First-principles data

Task: estimate the r2SCAN molecular dynamics result for one impact of a neutral 25 eV Ar atom on β-Si3N4(0001) with F and NH coverages of 6.0 and 6.0 nm⁻² (incident along the normal, on a line that passes 0.15 Å from H 0.7 Å above the top and 0.52 Å from N 0.2 Å below the top, slab at 0 K, depths below the host's highest atom, negative above it) (remark: one trajectory, not a mean).
Answer: nearest-neighbor distance dNN of the projectile at 40.6 fs 2.10 Å, nearest-neighbor distance dNN of the projectile at 74 fs 2.02 Å, nearest-neighbor distance dNN of the projectile at 102.5 fs 2.53 Å, nearest-neighbor distance dNN of the projectile at 123.4 fs 2.49 Å, nearest-neighbor distance dNN of the projectile at 161 fs 2.87 Å and nearest-neighbor distance dNN of the projectile at 178.7 fs 3.02 Å

Task: estimate the HSE06 on r2SCAN geometries result for a Zn atom (bonded to 4 O; 3.48 Å from the defect) at an O vacancy holding one H (charge -1; as H on metal; the missing O was bonded to 2 In and 2 Zn; nearest metals In at 2.0 Å, Zn at 2.0 Å, In at 2.1 Å, Zn at 2.3 Å and Ga at 3.4 Å) in amorphous In-Ga-Zn-O (In:Ga:Zn = 2:1:2) (remark: such values missed their lab check; a learned potential made the glass; it may ionize in a larger cell; metals trap two of the electrons, and in HSE06 such forms are almost never as stable as charge +1).
Answer: electric quadrupole interaction constant C_Q(⁶⁷Zn) 17.8 MHz

Q: What does r2SCAN-D4/SMD//B3LYP-D4 give for cleavage of Si-O in Si(OH)3-OC2H5 (cluster model for deposited SiO2) by H3PO4, in water (3 further explicit waters, etchant at 1 mol/L, an alternative to the lowest path found, associative path) (remark: this method missed its lab check)?
A: The Gibbs free energy of activation ΔG‡ at 25 °C for the greatest climb from the reactants or any previously reached minimum is 53.4 kJ/mol.

Task: estimate the r2SCAN meta-GGA result for a Ga atom (with a share of the trapped electrons; neighbours O at 1.86, 1.87 and 1.89 Å; nearest metal Ga at 2.49 Å; 5.09 Å from the defect) at interstitial H (charge -1; as a hydroxyl; nearest metals Zn at 2.3 Å, Ga at 2.6 Å, In at 2.7 Å, In at 2.7 Å and In at 2.8 Å) in amorphous In-Ga-Zn-O (In:Ga:Zn = 1:2:1) (remark: not checked against measurements; a learned potential made the glass; metals trap two of the electrons, and in HSE06 such forms are almost never as stable as charge +1; includes a lasting rearrangement of the glass; without the cell's charged background, about 0.2 eV higher per unit of positive charge; with the core hole its sign may differ).
Answer: initial-state chemical shift of the Ga 1s binding energy from its mean in the defect-free film -0.18 eV and Ga 1s binding energy shift in the initial-state approximation, relative to the same atom without the defect 0.37 eV

Q: What does HSE06 hybrid DFT give for the Mn-P pair (Mn_Ga–P_N) in wurtzite GaN (charge 0, spin 2, about C3v symmetry, nucleus: Ga with 4 N at 1.93 to 1.98 Å, 2.86 Å from the atom with the most spin, mean of 3 alike) (remark: the isotropic part lacks core polarization)?
A: The ⁶⁹Ga principal hyperfine coupling constant (smallest in magnitude) is 5.10 MHz, the gallium-69 hyperfine parameter along the principal axis of second-strongest coupling is 5.59 MHz and the ⁶⁹Ga A-tensor eigenvalue of largest magnitude is 7.38 MHz.

Q: What does r2SCAN ΔSCF on r2SCAN+rVV10 geometries give for an O atom (in C6H13O3V; bonded to C and V) of the adsorbed product of the step O-VO(OiPr)2* + H → O-VO(OiPr)(OCMe2)* + H2 (earlier: VO(OiPr)3 binds at O-H and loses OiPr as iPrOH) on hydroxylated α-cristobalite SiO2(101) (single silanols, 4.9 OH/nm²) (coverage 0.61 per nm²) (remark: not checked against measurements; the product may have lower forms; less sure, as electrons probably drifted into a level that the hole pulls down)?
A: The core-level O 1s binding-energy shift (relative to O bonded to C and V in gaseous VO(OiPr)3) is 1.37 eV and the final-state (screening) part of the O 1s shift (relative to O bonded to C and V in gaseous VO(OiPr)3) is -0.19 eV.

Task: estimate the LAK on r2SCAN geometries result for an O atom (bonded to 2 In and 2 Zn; 2.87 Å from the defect) at an O vacancy holding one H (charge -1; as H on metal; the missing O was bonded to 2 In and 1 Zn; nearest metals In at 1.5 Å, In at 1.8 Å, Zn at 2.1 Å, Ga at 3.3 Å and Zn at 3.5 Å) in a-InGaZnO4 at a low density of 5.24 g/cm³ (remark: such values missed their lab check; a learned potential made the glass; it may ionize in a larger cell; metals trap two of the electrons, and in HSE06 such forms are almost never as stable as charge +1).
Answer: nuclear quadrupole coupling constant C_Q of ¹⁷O -1.24 MHz

Q: What does rev-vdW-DF2 give for Ni(acac)2 adsorbed on Ni/Si-terminated NiSi(111) precovered with 3.9 I per nm² (1.54 nm² cell, acac: acetylacetonate) (remark: this method missed its lab check on clean surfaces; it binds differently on the clean surface)?
A: The ΔE_ads relative to the clean surface (positive = weaker adsorption) is 0.40 eV.

Task: estimate the PBEsol ΔSCF on r2SCAN geometries result for C on O's site next to Nb on Zr's site in monoclinic ZrO2 [P21/c] (charge -1, on the O site with 4 Zr at 2.15 to 2.27 Å, atom: C with 1 Nb at 1.93 Å and 3 Zr at 2.20 to 2.28 Å, part of the defect) (remark: such values missed their lab check; less sure, as charge may have moved towards the hole).
Answer: C 1s binding energy minus that of interstitial carbon in charge state +4 -10.35 eV

Q: What does LAK on r2SCAN geometries give for a Ga atom (bonded to 4 O; 3.05 Å from the defect) at an O vacancy (charge +2; the missing O was bonded to 1 In and 2 Ga; nearest metals Ga at 2.1 Å, In at 2.3 Å, Ga at 3.1 Å, Ga at 3.5 Å and In at 3.6 Å) in In-Ga-O in the amorphous phase (In:Ga at. ratio 1:5) (remark: such values missed their lab check; a learned potential made the glass)?
A: The C_Q (e²qQ/h) of ⁷¹Ga is -31.8 MHz.

Q: What does RPBE on rescaled r2SCAN geometries give for a free-standing 0.7 nm thick (112) film of Al3Hf [I4/mmm] (D022 structure, 3 atomic layers, 300 K, current along [11-1]) (remark: not checked against measurements)?
A: The ballistic conductance per unit width is 3.96 G₀/nm, the ballistic conductance per unit area is 0.429 ×10¹⁵ S/m², the ballistic conductance per area normalized to the bulk value is 0.906 and the (σ/τ)/(σ/τ)_bulk at equal constant τ is 0.503.

Q: What does rev-vdW-DF2 give for SiCl4 adsorbed on Si-terminated MnP-type RhSi(011) (axes b < a < c) precovered with 3.8 PF3 per nm² (1.58 nm² cell) (remark: this method missed its lab check on clean surfaces)?
A: The surface binding energy of the adsorbate, Eb (negative if bound) is -0.41 eV and the ΔE_ads relative to the clean surface (positive = weaker adsorption) is 0.02 eV.

Q: What does HISS give for regular As-As bond + S, near the Al2O3/In0.5Ga0.5As(001) interface, As-terminated (1.2 Å into the In0.5Ga0.5As from interface 1, the upper As-terminated (001) face of In0.5Ga0.5As against Al2O3) (remark: one site in one model; the passivant doesn't stay bonded at the defect; includes a wider rearrangement of the stack; not checked against measurements)?
A: The energy released on binding a free S atom, with the defect in charge state +2 both before and after is 3.54 eV, the energy released on binding a free S atom, with the defect in charge state +1 both before and after is 3.65 eV, the energy released on binding a free S atom, with the defect in charge state 0 both before and after is 3.32 eV, the energy cost of removing the bound S as a free atom with the Fermi energy at the valence band edge Ev of In0.5Ga0.5As is 3.65 eV, the S binding energy relative to the gas-phase atom (positive when bound, EF midway between the VBM and CBM of In0.5Ga0.5As) is 3.32 eV and the S binding energy Eb (free-atom reference, positive if bound, EF at the In0.5Ga0.5As CBM) is 3.32 eV.

Q: What does ωB97M-V/SMD//B3LYP-D4 give for the aqueous oxidation of the Si-Si bond of Si(OH)3-SiH2BH3⁻ (a cluster model of boron-doped silicon) by peracetic acid (3 further explicit waters, etchant at 1 mol/L, multistep oxidation) (remark: this method missed its lab check; in ωB97M-V/SMD it lies below a neighboring minimum, so is no barrier from that side)?
A: The Gibbs energy ΔG of transition state 2 (transfer of hydrogen) relative to the infinitely separated reactants at 25 °C is 79.4 kJ/mol.

Task: estimate the DD-PBE0 on HSE06 geometries result for Al-site Ru in wurtzite AlN (charge +2, spin 1/2, about Cs symmetry, nucleus: Al with 4 N at 1.87 to 1.96 Å, 3.2 Å from the atom with the most spin) (remark: the isotropic part lacks core polarization).
Answer: isotropic component of the aluminum-27 hyperfine interaction 5.00 MHz and ²⁷Al dipolar hyperfine coupling b (A∥ = a_iso + 2b) 2.48 MHz

Q: What does r2SCAN meta-GGA give for an O atom (neighbours Ga at 1.91 Å (which has 4 O), Zn at 2.00 Å (3 O), In at 2.13 Å (5 O); 2.35 Å from the defect) at an O vacancy with one H 3.7 Å away (charge -1; as H on metal; the missing O was bonded to 1 In, 1 Ga and 2 Zn; the metals nearest to the vacant site are Zn at 1.6 Å, In at 2.0 Å, In at 2.2 Å, Zn at 2.3 Å and Ga at 3.0 Å) in amorphous In-Ga-Zn oxide (In:Ga:Zn = 4:2:3) (remark: such values missed their lab check; a learned potential made the glass; it may ionize in a larger cell; metals trap two of the electrons, and in HSE06 such forms are almost never as stable as charge +1)?
A: The nuclear quadrupole coupling constant C_Q of ¹⁷O is 4.97 MHz and the asymmetry parameter of the nuclear quadrupole interaction is 0.66.